Simulation summary

[r2SCAN+rVV10] silver indium tin selenide (AgInSnSe₄) (space group I4̄), T = 600 K: median mean free path (MFP) of heat-conducting phonons = 29 nm, median speed of heat-carrying phonons = 1.6 km s⁻¹, median heat-carrier lifetime = 15 ps
[r2SCAN+rVV10] SrCaZnSbAs (space group Cmc2₁), T = 300 K: phononic part of the thermal conductivity = 2.4 W/m-K, lattice thermal conductivity without isotope scattering = 2.4 W/m-K, lattice contribution to the thermal conductivity with 100 nm grains = 1.8 W/m-K, phonon thermal diffusivity Dph = 1.7 mm²/s, CV/V = 1.46 MJ/(m³ K), heat-capacity-weighted anharmonic linewidth (% of frequency) = 1.4
[DFT-r2SCAN] barium lanthanum ruthenium oxide (Ba₂LaRuO₆) (space group R3̄): Ba phonon band center = 88 1/cm, La phonon band center = 150 1/cm, Ru phonon band center = 262 1/cm, O phonon band center = 352 1/cm
[DFT-r2SCAN] NaSc(BH₄)₄ (space group Cmcm): NN B–H separation = 1.20 angstrom, NN Sc–H separation = 2.15 angstrom, NN Na–H separation = 2.27 angstrom
[DFT-r2SCAN] Pd2In (space group Pnma), In 3d core level, reference: indium, in space group 139: binding energy with respect to EF = 443.63 eV, binding energy shift ΔEB = -0.27 eV, core-level shift in the initial-state approximation = -0.40 eV, final-state contribution to the core-level shift = 0.13 eV
[r2SCAN+rVV10] barium thioaluminate (space group Cccm), T = 300 K: 50% thermal conductivity accumulation frequency at 100 nm grain size = 107 1/cm, 90% thermal conductivity accumulation frequency at 100 nm grain size = 272 1/cm
[HSE06 + SOC] silver copper niobium selenide (AgCu₂NbSe₄) (space group P4̄2m): σaa/τ at zero doping and T = 900 K = 2.6e-05 ×10¹⁸ per Ω m s, conductivity-to-relaxation-time ratio (undoped, c direction, 900 K) = 3.2e-05 ×10¹⁸ per Ω m s
[r2SCAN + SOC] monoclinic barium bismuthate (space group C2/m), valence-band holes (remark: The undoped crystal's own electrons and holes change the coefficient by 10 μV/K or more up to 10¹⁸ per cm³ at 300 K, up to 10²⁰ at 600 K and up to 10²⁰ at 900 K, and the second set's often at heavier doping and lower temperature too. Those values, of which some even have their sign reversed, hang on the gap, and on giving electrons and holes the same relaxation time. r2SCAN usually makes a gap too narrow. HSE06 gives these bands a gap of 0.59 eV): maximum S²σ/τ at 300 K = 29 ×10¹⁰ W/(m K² s), maximum S²σ/τ at 600 K = 56 ×10¹⁰ W/(m K² s), maximum S²σ/τ at 900 K = 74 ×10¹⁰ W/(m K² s)
[DFT-r2SCAN] CsSbClF3 (space group I-42m): max. longitudinal piezo coefficient e = 0.33 C m⁻², unsigned hydrostatic piezo coefficient dh = 0.0 pC/N
[DFT-r2SCAN] magnesium chromium titanium sulfide (Mg₂Cr₃TiS₈) (space group R3̄m), T = 300 K: median mean free path (MFP) of heat-conducting phonons = 120 nm, median speed of heat-carrying phonons = 3.4 km s⁻¹, median heat-carrier lifetime = 30 ps
[r2SCAN+U] tantalum vanadium fluoride (TaVF₆) (space group R3̄m) (remark: has imaginary modes): most negative phonon frequency = -30 1/cm, phonon cutoff frequency = 662 1/cm
[PBEsol + SOC] SrAuSi3 (space group I4mm): plasma energy ħω_p = 4.9 eV, root mean square electron velocity on the Fermi surface = 0.83 ×10⁶ m/s, total DOS at the Fermi level (both spins) = 0.26 per eV per atom, λ = 0.43, transport electron-phonon coupling constant = 0.46, phonon energy at which the cumulative transport electron-phonon coupling reaches half its total = 18 meV
[r2SCAN + SOC] strontium indium aluminum telluride (SrInAlTe₄) (space group P4/nbm), valence-band holes (remark: The undoped crystal's own electrons and holes change the coefficient by 10 μV/K or more up to 10¹⁸ per cm³ at 900 K, and the second set's often at heavier doping and lower temperature too. Those values hang on the gap, and on giving electrons and holes the same relaxation time. r2SCAN usually makes a gap too narrow. HSE06 gives these bands a gap of 1.27 eV): 600 K Seebeck coefficient when doped to 1e+18 carriers per cubic centimeter = 652 μV K⁻¹, 600 K Seebeck coefficient when doped to 1e+19 carriers per cubic centimeter = 454 μV K⁻¹, 600 K Seebeck coefficient when doped to 1e+20 carriers per cubic centimeter = 260 μV K⁻¹, 600 K Seebeck coefficient when doped to 1e+21 carriers per cubic centimeter = 85 μV K⁻¹
[DFT-r2SCAN] Zr₂Ga₃ intermetallic (space group Fdd2): phonon cutoff frequency = 249 1/cm, phonon band centre = 162 1/cm, Debye temperature θD from the average phonon frequency = 310 K, width of the largest phonon bandgap = 10 1/cm, phonon zero-point energy EZP = 30.1 meV per atom, constant-volume specific heat capacity at 298 K = 0.302 J/(g K)
[r2SCAN+rVV10] zinc beryllium telluride (ZnBeTe₂) (space group I4̄2d): Zn RMS displacement per axis at 298 K = 0.110 angstrom, Be RMS displacement per axis at 298 K = 0.106 angstrom, Te RMS displacement per axis at 298 K = 0.091 angstrom
[r2SCAN+rVV10] NbS₂F₂ (space group P1̄), T = 300 K: median speed of the phonons responsible for heat conduction along the hardest heat-flow direction = 1.5 km s⁻¹, median phonon lifetime (heat-carrying modes, minimum-κ direction) = 45 ps
[DFT-r2SCAN] TaO2 (space group Pbca), at 600 K: phononic part of the thermal conductivity = 5.1 W/m-K, lattice thermal conductivity without isotope scattering = 5.1 W/m-K, lattice contribution to the thermal conductivity with 100 nm grains = 3.8 W/m-K, phonon thermal diffusivity Dph = 1.5 mm²/s, CV/V = 3.31 MJ/(m³ K), heat-capacity-weighted anharmonic linewidth (% of frequency) = 3.4
[r2SCAN and r2SCAN+rVV10] AgAuAl2Te4 (space group I-42m): largest electro-optic tensor element rij = 5.06 pm/V, largest product of the cubed refractive index and the Pockels coefficient = 135 pm/V, max. EO figure of merit n³r/εr (εr parallel to the field) = 11.8 pm/V
[r2SCAN+rVV10] chromium molybdenum selenide (Cr₃MoSe₈) (space group Pm): rms displacement of Cr along the a axis at 298 K = 0.079 angstrom, rms displacement of Cr along the b axis at 298 K = 0.081 angstrom, rms displacement of Cr along c at 298 K = 0.087 angstrom, rms displacement of Mo along the a axis at 298 K = 0.072 angstrom, rms displacement of Mo along the b axis at 298 K = 0.073 angstrom, rms displacement of Mo along c at 298 K = 0.084 angstrom
[r2SCAN + SOC] BaSrMgWO₆ (space group F4̄3m), valence-band holes: 600 K Seebeck coefficient when doped to 1e+18 carriers per cubic centimeter = 818 μV K⁻¹, 600 K Seebeck coefficient when doped to 1e+19 carriers per cubic centimeter = 620 μV K⁻¹, 600 K Seebeck coefficient when doped to 1e+20 carriers per cubic centimeter = 422 μV K⁻¹, 600 K Seebeck coefficient when doped to 1e+21 carriers per cubic centimeter = 226 μV K⁻¹
[DFT-r2SCAN] magnesium nickel boride (MgNi₃B₂) (space group P6₄22): rms displacement of Mg along c at 298 K = 0.084 angstrom, rms displacement of Mg perpendicular to c at 298 K = 0.083 angstrom, rms displacement of Ni along c at 298 K = 0.063 angstrom, rms displacement of Ni perpendicular to c at 298 K = 0.064 angstrom, rms displacement of B along c at 298 K = 0.067 angstrom, rms displacement of B perpendicular to c at 298 K = 0.076 angstrom
[DFT-r2SCAN] Ba₂BN₂F (space group Pnma): calculated band-gap energy = 3.0 eV
[r2SCAN and r2SCAN+rVV10] InTeI (space group P2₁/c): static dielectric constant ε0 = 10
[DFT-r2SCAN] SrSi₇P₁₀ (space group P1), T = 300 K: median mean free path (MFP) of heat-conducting phonons = 6.3 nm, median speed of heat-carrying phonons = 2.0 km s⁻¹, median heat-carrier lifetime = 4.4 ps